First-principles data

According to r2SCAN+rVV10, KNb6Te8 (P-3) has a density ρ of 7.23 g cm⁻³, a formation energy ΔE_cp relative to the most competing phases of 2 meV/atom, a cohesive energy per atom of 4.74 eV/atom and a DOS at E_F of 0.22 per eV per atom. At the DFT-r2SCAN level, Na2SnOsO6 (R3) shows a bulk elastic modulus of 78 GPa. At the DD-r2SCANH with spin-orbit coupling level, BaHfSe3 (Pnma) shows a calculated band gap of 1.28 eV. According to r2SCAN+rVV10, ScGa2CrSe6 (Cm) has a volume per atom of 23.7 Å³ per atom. At the r2SCAN+rVV10 level, BiSbSe3 (P21/m) shows a monolayer ionization potential of 5.97 eV, a vacuum level difference across the freestanding monolayer of 0.00 eV, a calculated bulk-to-monolayer band-gap widening of 0.52 eV, a net magnetic moment per unit area of a freestanding monolayer of 0 μB per nm² and an area-normalized exfoliation energy of 16.1 meV/Å². According to r2SCAN+U, Cu2NiCl6 (C2/m) has a volume per atom of 21.1 Å³ per atom. According to DFT-r2SCAN, Y4B (Pmma) has a volume per atom of 27.4 Å³ per atom. At the DFT-HSE06 level, ZnMo2O6 (P1) shows a calculated smallest valence-to-conduction band separation at the same k-point of 2.23 eV. At the DFT-r2SCAN level, Ag3AlGe2 (Imma) shows a density ρ of 7.27 g cm⁻³, a formation energy ΔE_cp relative to the most competing phases of 49 meV/atom, a cohesive energy per atom of 3.32 eV/atom and a DOS at E_F of 0.21 per eV per atom. At the r2SCAN+U level, Cu2B2O5 (P-1) shows a G of 45 GPa and a Young's modulus (Y) of 117 GPa. At the r2SCAN+U level, vanadium monoxide (Pmmn) shows a G of 105 GPa and a Young's modulus (Y) of 264 GPa. At the DFT-r2SCAN level, Mg4In2O6(O2) (P1) shows a net spin moment of 0.00 μB/atom. According to a test of r2SCAN+U's magnetic order (no splitting calculated), CuMoO3 (R-3c) (remark: not an altermagnet) has a HSE06-calculated average altermagnetic (AM) splitting of opposite-spin bands of 0.000 eV. At the DFT-r2SCAN level, BaHfSnTe5 (P1) shows a formation energy from the elements of -0.92 eV/atom. At the DFT-r2SCAN level, BeNi4Al6SiO16 (I-42d) shows a net spin moment of 0.00 μB/atom. According to DFT-r2SCAN, MnIrB (Pnma) has a bulk elastic modulus of 216 GPa. According to DFT-r2SCAN, Li3CoH6 (C2/m) has a volume per atom of 7.1 Å³ per atom. At the r2SCAN+U level, In2CrO3 (P21/c) shows a volume per atom of 15.4 Å³ per atom. At the DFT-r2SCAN level, LaNb3Ga2B4 (P2/c) (no spin) shows a calculated band gap of 0.00 eV. According to DFT-r2SCAN, RhSeF (P63mc) has a density ρ of 6.46 g cm⁻³, a formation energy ΔE_cp relative to the most competing phases of 5 meV/atom and a cohesive energy per atom of 4.08 eV/atom. According to DFT-r2SCAN, a RbTiTe2(110) slab (C2/c) has a surface energy of 0.11 J m⁻². At the r2SCAN+U level, Fe17O24 (Pm) shows a formation energy from the elements of -1.63 eV/atom. At the DFT-PBEsol level, CoPt2IrTe6 (R3m) shows a volume per atom of 22.6 Å³ per atom. According to DFT-r2SCAN, CsAlCl3 (R-3m) has a density ρ of 2.43 g cm⁻³, a formation energy ΔE_cp relative to the most competing phases of 50 meV/atom and a cohesive energy per atom of 3.56 eV/atom. According to DFT-r2SCAN, Ta3Ni2Ga (P-1) has a volume per atom of 14.5 Å³ per atom. According to r2SCAN+rVV10, BeGeW2Te6 (P-1) has a volume per atom of 27.3 Å³ per atom. According to DFT-PBEsol, Cr5AlC4 (P63/mmc) has a net spin moment of 0.20 μB/atom. At the DFT-HSE06 level, K3OsNb2O6(BO3)2 (Ima2) shows a density ρ of 4.59 g cm⁻³ and a formation energy ΔE_cp relative to the most competing phases of 11 meV/atom. According to r2SCAN+U, ZnNiZrO5 (Pbam) has a formation energy from the elements of -2.10 eV/atom. At the r2SCAN+U level, Li2MnVO4F (Pnma) shows a bulk elastic modulus of 72 GPa. At the DFT-r2SCAN level, Fe2Rh3Si (C2/m) shows a net spin moment of 0.00 μB/atom. At the linear response in r2SCAN level, Mn2MoSi (Fm-3m) shows a r2SCAN electron-phonon coupling strength of 0.22.